First-principles data

Calculations on Ni segregated at the Σ7 (321)[1̄11] symmetric tilt grain boundary in fcc Cu (substituting for Cu 3.4 Å from the boundary plane, one solute atom per 0.96 nm²) with r2SCAN (remark: this method missed its lab check) yield an energy of the segregated solute minus that of the solute on a substitutional site in bulk Cu of 0.02 eV.